DFT results

## CdInO(AsO<sub>4</sub>) (C2/c, monoclinic)
r2SCAN shifted to the HSE06 gap results
lowest photon energy with direct absorption coefficient α<sub>dir</sub> ≥ 1 μm⁻¹: 3.53 eV
calculated absorption edge offset above E<sub>g</sub>: 0.36 eV
lowest photon energy with direct absorption coefficient α<sub>dir</sub> ≥ 10 μm⁻¹: 5.12 eV
absorption coefficient at 589 nm from direct transitions: 0.00 per μm
maximum theoretical PV efficiency for a 0.5-micrometer-thick absorber (direct absorption only): 1.0 %

## Zn2P2S6 (R-3)
r2SCAN+rVV10 shifted to the HSE06 gap results
lowest photon energy with direct absorption coefficient α<sub>dir</sub> ≥ 1 μm⁻¹: 3.68 eV
calculated absorption edge offset above E<sub>g</sub>: 0.45 eV
lowest photon energy with direct absorption coefficient α<sub>dir</sub> ≥ 10 μm⁻¹: 4.29 eV
absorption coefficient at 589 nm from direct transitions: 0.00 per μm
maximum theoretical PV efficiency for a 0.5-micrometer-thick absorber (direct absorption only): 0.6 %

## KBiIn<sub>2</sub>Cl<sub>6</sub> (R3, rhombohedral)
r2SCAN shifted to the HSE06 gap+SOC results
lowest photon energy with direct absorption coefficient α<sub>dir</sub> ≥ 1 μm⁻¹: 2.94 eV
calculated absorption edge offset above E<sub>g</sub>: 0.07 eV
lowest photon energy with direct absorption coefficient α<sub>dir</sub> ≥ 10 μm⁻¹: 3.85 eV
absorption coefficient at 589 nm from direct transitions: 0.00 per μm
maximum theoretical PV efficiency for a 0.5-micrometer-thick absorber (direct absorption only): 4.9 %

## (H<sub>3</sub>O)F (Pnma, orthorhombic)
r2SCAN+rVV10 shifted to the HSE06 gap results
lowest photon energy with direct absorption coefficient α<sub>dir</sub> ≥ 1 μm⁻¹: 9.57 eV
calculated absorption edge offset above E<sub>g</sub>: 0.38 eV
lowest photon energy with direct absorption coefficient α<sub>dir</sub> ≥ 10 μm⁻¹: 9.95 eV
absorption coefficient at 589 nm from direct transitions: 0.00 per μm
maximum theoretical PV efficiency for a 0.5-micrometer-thick absorber (direct absorption only): 0.0 %

## C<sub>12</sub>H<sub>18</sub>O<sub>2</sub>S (C2, monoclinic)
r2SCAN+rVV10 shifted to the HSE06 gap results
lowest photon energy with direct absorption coefficient α<sub>dir</sub> ≥ 1 μm⁻¹: 4.67 eV
calculated absorption edge offset above E<sub>g</sub>: 0.08 eV
lowest photon energy with direct absorption coefficient α<sub>dir</sub> ≥ 10 μm⁻¹: 5.26 eV
absorption coefficient at 589 nm from direct transitions: 0.00 per μm
maximum theoretical PV efficiency for a 0.5-micrometer-thick absorber (direct absorption only): 0.0 %

## C26H22CuN8O12 (P-1)
r2SCAN+rVV10 shifted to the HSE06 gap results
lowest photon energy with direct absorption coefficient α<sub>dir</sub> ≥ 1 μm⁻¹: 4.13 eV
calculated absorption edge offset above E<sub>g</sub>: 0.02 eV
lowest photon energy with direct absorption coefficient α<sub>dir</sub> ≥ 10 μm⁻¹: 5.72 eV
absorption coefficient at 589 nm from direct transitions: 0.00 per μm
maximum theoretical PV efficiency for a 0.5-micrometer-thick absorber (direct absorption only): 0.0 %

## orthorhombic HoFeO<sub>3</sub>
r2SCAN+U shifted to the HSE06 gap results
remark: 4f levels left out
lowest photon energy with direct absorption coefficient α<sub>dir</sub> ≥ 1 μm⁻¹: 3.73 eV
calculated absorption edge offset above E<sub>g</sub>: 0.08 eV
lowest photon energy with direct absorption coefficient α<sub>dir</sub> ≥ 10 μm⁻¹: 3.94 eV
absorption coefficient at 589 nm from direct transitions: 0.00 per μm
maximum theoretical PV efficiency for a 0.5-micrometer-thick absorber (direct absorption only): 0.5 %

## H<sub>2</sub>O (C222<sub>1</sub>, orthorhombic)
r2SCAN+rVV10 shifted to the HSE06 gap results
lowest photon energy with direct absorption coefficient α<sub>dir</sub> ≥ 1 μm⁻¹: 7.69 eV
calculated absorption edge offset above E<sub>g</sub>: 0.79 eV
lowest photon energy with direct absorption coefficient α<sub>dir</sub> ≥ 10 μm⁻¹: 8.14 eV
absorption coefficient at 589 nm from direct transitions: 0.00 per μm
maximum theoretical PV efficiency for a 0.5-micrometer-thick absorber (direct absorption only): 0.0 %

## Sr4GaRuO8 (Cmmm)
r2SCAN shifted to the HSE06 gap results
lowest photon energy with direct absorption coefficient α<sub>dir</sub> ≥ 1 μm⁻¹: 2.91 eV
calculated absorption edge offset above E<sub>g</sub>: 0.24 eV
lowest photon energy with direct absorption coefficient α<sub>dir</sub> ≥ 10 μm⁻¹: 3.07 eV
absorption coefficient at 589 nm from direct transitions: 0.00 per μm
maximum theoretical PV efficiency for a 0.5-micrometer-thick absorber (direct absorption only): 5.4 %

## Mn<sub>3</sub>VI<sub>8</sub> (R-3m, rhombohedral)
r2SCAN+U+rVV10 shifted to the HSE06 gap results
lowest photon energy with direct absorption coefficient α<sub>dir</sub> ≥ 1 μm⁻¹: 3.86 eV
calculated absorption edge offset above E<sub>g</sub>: 0.71 eV
lowest photon energy with direct absorption coefficient α<sub>dir</sub> ≥ 10 μm⁻¹: 4.43 eV
absorption coefficient at 589 nm from direct transitions: 0.00 per μm
maximum theoretical PV efficiency for a 0.5-micrometer-thick absorber (direct absorption only): 0.5 %

## K<sub>2</sub>BaZn<sub>2</sub>O<sub>4</sub> (C2/m, monoclinic)
r2SCAN shifted to the HSE06 gap results
lowest photon energy with direct absorption coefficient α<sub>dir</sub> ≥ 1 μm⁻¹: 3.57 eV
calculated absorption edge offset above E<sub>g</sub>: 0.21 eV
lowest photon energy with direct absorption coefficient α<sub>dir</sub> ≥ 10 μm⁻¹: 4.62 eV
absorption coefficient at 589 nm from direct transitions: 0.00 per μm
maximum theoretical PV efficiency for a 0.5-micrometer-thick absorber (direct absorption only): 1.0 %

## C<sub>12</sub>H<sub>23</sub>PSe (P-1, triclinic)
r2SCAN+rVV10 shifted to the HSE06 gap results
lowest photon energy with direct absorption coefficient α<sub>dir</sub> ≥ 1 μm⁻¹: 5.07 eV
calculated absorption edge offset above E<sub>g</sub>: 0.07 eV
lowest photon energy with direct absorption coefficient α<sub>dir</sub> ≥ 10 μm⁻¹: 5.94 eV
absorption coefficient at 589 nm from direct transitions: 0.00 per μm
maximum theoretical PV efficiency for a 0.5-micrometer-thick absorber (direct absorption only): 0.0 %

## C11H12O3 (P21)
r2SCAN+rVV10 shifted to the HSE06 gap results
lowest photon energy with direct absorption coefficient α<sub>dir</sub> ≥ 1 μm⁻¹: 5.28 eV
calculated absorption edge offset above E<sub>g</sub>: 0.04 eV
lowest photon energy with direct absorption coefficient α<sub>dir</sub> ≥ 10 μm⁻¹: 6.24 eV
absorption coefficient at 589 nm from direct transitions: 0.00 per μm
maximum theoretical PV efficiency for a 0.5-micrometer-thick absorber (direct absorption only): 0.0 %

## K<sub>3</sub>NaFeCl<sub>6</sub> (C2/c, monoclinic)
r2SCAN+U+rVV10 shifted to the HSE06 gap results
lowest photon energy with direct absorption coefficient α<sub>dir</sub> ≥ 1 μm⁻¹: 5.25 eV
calculated absorption edge offset above E<sub>g</sub>: 1.33 eV
lowest photon energy with direct absorption coefficient α<sub>dir</sub> ≥ 10 μm⁻¹: 5.53 eV
absorption coefficient at 589 nm from direct transitions: 0.00 per μm
maximum theoretical PV efficiency for a 0.5-micrometer-thick absorber (direct absorption only): 0.0 %

## Na<sub>3</sub>Ag<sub>3</sub>HgCl<sub>8</sub> (R-3m, rhombohedral)
r2SCAN shifted to the HSE06 gap results
lowest photon energy with direct absorption coefficient α<sub>dir</sub> ≥ 1 μm⁻¹: 4.24 eV
calculated absorption edge offset above E<sub>g</sub>: 0.82 eV
lowest photon energy with direct absorption coefficient α<sub>dir</sub> ≥ 10 μm⁻¹: 5.09 eV
absorption coefficient at 589 nm from direct transitions: 0.00 per μm
maximum theoretical PV efficiency for a 0.5-micrometer-thick absorber (direct absorption only): 0.2 %

## BaSr<sub>5</sub>O<sub>6</sub> (C2/m, monoclinic)
r2SCAN shifted to the HSE06 gap results
lowest photon energy with direct absorption coefficient α<sub>dir</sub> ≥ 1 μm⁻¹: 4.52 eV
calculated absorption edge offset above E<sub>g</sub>: 0.08 eV
lowest photon energy with direct absorption coefficient α<sub>dir</sub> ≥ 10 μm⁻¹: 5.09 eV
absorption coefficient at 589 nm from direct transitions: 0.00 per μm
maximum theoretical PV efficiency for a 0.5-micrometer-thick absorber (direct absorption only): 0.0 %